rev-vdW-DF2 gives WF6 on the (110) surface of tungsten (remark: this method missed its lab check; an adsorbed state has a lower form, perhaps behind a barrier; some starts fell apart, so it may be short-lived) an adsorbate binding energy (negative = attractive) of -1.14 eV and a formation energy with W(s), HF(g) and H2(g) as reference states of -3.90 eV.

rev-vdW-DF2 predicts that AlH3(N(CH3)3) adsorbed on Al/Co-terminated CoAl(110) (remark: this method missed its lab check) has an adsorbate binding energy (negative = attractive) of -3.44 eV and a formation energy ΔEf with respect to solid aluminum and gaseous CH4, NH3 and H2 of -0.84 eV.